Computed values

We ran r2SCAN+rVV10 with HSE06 band edges on Pd (111) on a Bi2O3 (010) substrate, coincidence cell 3 (remark: this method failed a lab check: a barrier's change between two metals on one substrate) and found that its Schottky barrier height for electrons is 1.15 eV and its Schottky barrier height for holes is 1.91 eV.
We ran r2SCAN+rVV10 on Ti2N (101) with a Ca (001) overlayer and found that its separation work is 1.80 J m-2, its interfacial work of adhesion (bounded above by 2γ of the metal) is 1.10 J m-2, its contact angle is 0 deg and its film–substrate separation is 2.11 Å.
We ran r2SCAN+rVV10 on MgI2 (0001) with a Cd2GeAs4 (100) overlayer and found that its ideal work of separation (W_sep) is 0.222 J m-2, its shortest interfacial contact distance is 3.74 Å and its interface dipole (ID) is 0.308 eV.
We ran r²SCAN on Ta3VC4 (Pm-3m) and found that its shear modulus is 230 GPa and its elastic modulus (E) is 556 GPa.
We ran r2SCAN+rVV10 on SrSn2As2 (0001) with a WB2 (0001) overlayer and found that its ideal work of separation (W_sep) is 1.80 J m-2, its shortest interfacial contact distance is 2.69 Å and its work function of WB2 minus that of SrSn2As2 is 1.12 eV.
We ran r²SCAN on Cs2Mg3H8 (#12) and found that its net magnetization is 0.00 μB/atom.
We ran r2SCAN+rVV10 on Cu (111) with a LaRh (010) overlayer, coincidence cell 4 and found that its ideal work of separation (W_sep) is 2.22 J m-2, its shortest interfacial contact distance is 2.66 Å and its work function of LaRh minus that of Cu is -2.11 eV.
When the RbNdSe2 (10-14)/Ge (100) interface is calculated with r2SCAN+rVV10 with HSE06 band edges (remark: 4f levels left out), the valence band offset ΔEv (positive if lower in Ge) is -1.69 eV and the conduction band offset ΔEc (positive if lower in Ge) is 0.151 eV.
We ran r2SCAN+rVV10 on Pm-3n Nb3Au(110) on C2/c SrAl4O7(001) and found that its shortest interfacial contact distance is 2.07 Å and its interface dipole (ID) is 0.391 eV.
When SrNbO3 (010) with a Pd (100) overlayer is calculated with r2SCAN+rVV10, the ideal work of separation (W_sep) is 2.88 J m-2, the shortest interfacial contact distance is 2.25 Å and the work function of Pd minus that of SrNbO3 is 3.12 eV.
We ran r2SCAN+rVV10 with HSE06 band edges on Nb3Ge (100) on a GeAsSe (001) substrate (remark: this method failed a lab check: a barrier's change between two metals on one substrate) and found that its Schottky barrier height for electrons is 1.56 eV and its Schottky barrier height for holes is 0.715 eV.
When PrFe4B4 (P42/n) is calculated with r²SCAN (remark: 4f moments left out), the maximum local magnetic moment is 1.85 Bohr magnetons, the μ_0M_s is 0.00 T, the absolute value of the spin polarization at EF is 0.00 % and the ferromagnetic stabilization energy relative to the lowest competing magnetic order is -119 meV per magnetic atom.
We ran r2SCAN+rVV10 on tetragonal zirconia-type HfO2 (001) with a NiAl (110) overlayer (remark: this method failed a lab check: a work of adhesion's change between two substrates) and found that its separation work is 0.900 J m-2, its interfacial work of adhesion (bounded above by 2γ of the metal) is 0.904 J m-2 and its contact angle is 123 deg.
When P-4m2 AlInP2(112) [zincblende (110)] on Pnma YScO3(100), fit 3 is calculated with r2SCAN+rVV10 with HSE06 band edges, the valence band offset ΔEv (positive if lower in YScO3) is 2.74 eV and the conduction band offset ΔEc (positive if lower in YScO3) is -1.37 eV.
We ran r2SCAN+rVV10 on BaCu2S2 (101) with a trigonal La2O3 (01-11) overlayer and found that its ideal work of separation (W_sep) is 1.14 J m-2, its shortest interfacial contact distance is 2.10 Å and its interface dipole (ID) is -1.47 eV.
We ran r2SCAN+rVV10 on Fm-3m HfC(100) on I-42m V3S(110) and found that its ideal work of separation (W_sep) is 3.89 J m-2, its shortest interfacial contact distance is 2.04 Å and its work function of HfC minus that of V3S is 0.590 eV.